First-principles data

chlorinated α-Al2O3(0001), with 5.1 terminal Cl and 5.1 bridging OH per nm², reaction O-H* + HfCl4 → O-HfCl3* + HCl (first ligand exchange), 1.37 nm² cell | r²SCAN+rVV10 (remark: not checked against measurements) | adsorption energy before reaction (negative if bound): -0.36 eV | reaction energy (from the separated reactants to the separated products): 1.34 eV | reaction energy (from the separated reactants to the separated products, at the best site found): 0.92 eV | reaction energy (from the separated reactants to the adsorbed products, before desorption): 1.56 eV
alpha-cristobalite SiO2 (101) surface, single silanol coverage 4.9 /nm², reaction O-Cr(acac)2* + H2O → O-Cr(OH)(acac)* + Hacac (co-reactant's ligand exchange; following O-H* + Cr(acac)3 → O-Cr(acac)2* + Hacac; the grafted Cr is bonded to one O and one OH of the surface), cell cross-section 1.63 nm² parallel to the surface | HSE06-D3(BJ)//r²SCAN+rVV10 (remark: not checked against measurements) | adsorption energy before reaction (negative if bound): -0.82 eV | reaction energy (from the separated reactants to the separated products): 1.98 eV | reaction energy (from the separated reactants to the separated products, at the best site found): 1.48 eV | reaction energy (from the separated reactants to the adsorbed products, before desorption): 0.29 eV | desorption energy of the gaseous product: 1.70 eV
β-Si3N4(0001) with 6.0 OH and 6.0 NH per nm², etch step (*N)2(*NH)SiF + HF(g) → (*N)2SiF2···*NH2 (HF adding across the Si-N back bond (to *NH), with a neighbouring group of the surface as the proton's relay), 1.50 nm² cell | r²SCAN+rVV10 (remark: not checked against measurements; the surface is metastable, as it has a lower form) | adsorption energy before reaction (negative if bound): -0.63 eV
(2×1) Si(100) with one chlorine atom chemisorbed on each atom of the surface dimers, etch step (*O)2(*SiCl)SiCl + Cl2(g) → (*O)2SiCl2 + *SiCl2 (Cl2 breaking the Si-Si dimer bond; O inserted in two of its back bonds), computational cell spanning 1.18 nm² in the surface plane | r²SCAN+rVV10 (remark: not checked against measurements) | adsorption energy before reaction (negative if bound): -0.16 eV | reaction energy (from the separated reactants to the product): -2.90 eV
2×2 adatom structure of clean Ge(111), reaction PH2C(CH3)3(g) → PHC(CH3)3* + H* (dissociative adsorption; PHC(CH3)3 goes to the Ge rest atom and H to the Ge adatom) at an adatom and the nearest rest atom (bare Ge and bare Ge), cell cross-section 1.66 nm² parallel to the surface | r²SCAN+rVV10 (remark: not checked against measurements) | adsorption energy before reaction (negative if bound): -0.82 eV | reaction energy (from the separated reactants to the product): -1.06 eV
otherwise clean AlN(10-10) surface, reaction N2H4(g) + H* → N2H3* + H2(g) (exchange with a surface group; the molecule's H atom bonds to the surface group's H atom, and the rest of the molecule stays on the surface) at a surface Al atom, calculated in a cell of 1.23 square nanometers | r²SCAN+rVV10 (remark: not checked against measurements) | adsorption energy before reaction (negative if bound): -2.83 eV | reaction energy (from the separated reactants to the separated products): -0.95 eV | reaction energy (from the separated reactants to the adsorbed products, before desorption): -1.24 eV | desorption energy of the gaseous product: 0.29 eV
otherwise H-covered diamond(001)-2×1, reaction H(g) + F* → HF(g) (abstraction by a radical) at a surface C atom, a neighbouring C bears H, 1.01 nm² cell | r²SCAN+rVV10 (remark: not checked against measurements) | adsorption energy before reaction (negative if bound): -0.07 eV | reaction energy (from the separated reactants to the separated products): -0.73 eV | reaction energy (from the separated reactants to the adsorbed products, before desorption): -1.23 eV | desorption energy of the gaseous product: 0.49 eV
GaN (10-10) surface, NH2:Ga = 1:1 and H:N = 1:1 in the top layer, NH2 on Ga and H on N, reaction NH2* + N2H4 → NHNH2* + NH3 (surface group's replacement), cell cross-section 0.99 nm² parallel to the surface | HSE06-D3(BJ)//r²SCAN+rVV10 (remark: not checked against measurements) | adsorption energy before reaction (negative if bound): -0.61 eV | reaction energy (from the separated reactants to the separated products): 0.01 eV | reaction energy (from the separated reactants to the separated products, at the best site found): -0.21 eV | reaction energy (from the separated reactants to the adsorbed products, before desorption): -0.40 eV | desorption energy of the gaseous product: 0.41 eV